- Bi2Te3-type In2Te3 (R-3m), -2.4% uniaxial strain along [0001]: r²SCAN+D3(BJ) unit-cell parameter a 4.287 Å, lattice parameter c 28.70 Å, mass per unit volume 6.679 g/cm^3, mean NN distance 2.932 Å, minimum first-shell distance around In 2.881 Å, first-shell In bond distance (max.) 3.138 Å; vs expt.: In2Te3 (tetradymite type, R-3m): a = 4.27, c = 29.65 Å (high-pressure phase); unstrained In2Te3 (β, F-43m): density = 5.73 g/cm³ (300 K)
- GaCo3Mg2 (R-3m), +2% biaxial strain in the (0001) plane: MN15-L N(E) within ~0.2 eV of EF 0.435 states/eV per atom, DOS spin polarization near EF -40.32 %, largest local spin magnetic moment μ_spin 1.860 Bohr magnetons
- WTa2Zr (P4/mmm): r²SCAN ρλ perpendicular to the c-axis 5.294 10⁻¹⁶ Ω m², product of resistivity and electron mean free path along the c direction 11.19 10⁻¹⁶ Ω m²
- Ga3BN2P2 (P-4m2): vdW-DF-C09 average volume per atom 14 Å^3/atom
- BNbO4 (I41/amd): PBEsol+U calculated bandgap energy 2.6 eV
- Cr5W3 (P4/mmm): r²SCAN+rVV10 (remark: doubtful: it includes the strain energy of another functional's geometry) enthalpy of formation 0.2 eV per atom
- RbKIn2PbSn (Imm2): BLYP alloy formation enthalpy from the P4mm parent compounds Rb2In2PbSn and K2In2PbSn 1.993 meV/atom
- K2TeBr6 (I4/m): HSE calculated lowest direct band-gap energy E_dir 3.131 eV
- ZnHgCd2S4 (Pmm2): GGA-PBEsol CBM effective mass 0.09 mₑ
- B2PSb (R3m), +1.5% biaxial strain in the (11-20) plane: PBEsol+D3 calculated lowest direct band-gap energy E_dir 1.394 eV
- GeTe (R-3m): r²SCAN+rVV10 N(E) within ~0.2 eV of EF 0.050 states/eV per atom
- Sr2GeO4 (Ama2): r²SCAN (remark: without LO-TO splitting) highest-frequency Γ mode without LO–TO splitting 748 cm^-1
- Ta2Te (P4/nmm): HSE06+D3(BJ) enthalpy of formation -0.3 eV per atom
- BaHfIrAl (F-43m): vdW-DF-C09 average volume per atom 20 Å^3/atom
- Lu2TeS (R3m), on the lattice of Sc2TeS: r²SCAN lowest zone-centre optic mode frequency (negative when imaginary) 118.8 cm^-1
- InPt2Mg3 (P4/mmm): r²SCAN+SOC N(E) within ~0.2 eV of EF 0.257 states/eV per atom
- CoCa3O6 (C2/m): DFT-LDA N(E) within ~0.2 eV of EF 0.635 states/eV per atom, DOS spin polarization near EF -97.73 %, largest local spin magnetic moment μ_spin 1.380 Bohr magnetons
- ZnCdMn2O4 (I-42m), on the lattice of Mg2CdZnO4: r²SCAN (remark: without LO-TO splitting) highest-frequency Γ mode without LO–TO splitting 553 cm^-1
- In2S2BrI (Pmm2): HSE06+D3(BJ) bulk modulus 28 GPa
- Cu3Fe3Sb2As (P-6): r²SCAN+rVV10 (remark: not the ground state) average volume per atom 16 Å^3/atom
- LaLuAg2O2 (Imma): MS1 average volume per atom 19 Å^3/atom
- La2YSnN (P4/mmm): GGA-PBEsol lowest zone-centre optic mode frequency (negative when imaginary) 79.16 cm^-1
- NbTaN2 (P-62m): rMS-RPBEl enthalpy of formation -1.0 eV per atom
- Ba3PCl3 (Pm-3m): GGA-PBEsol harmonic mean of the directional hole effective masses 0.336 mₑ, Hill-averaged shear modulus GH 17.84 GPa, Hill-averaged Young's modulus 45.22 GPa, elastic tensor component C11 78.14 GPa, elastic tensor component C12 9.48 GPa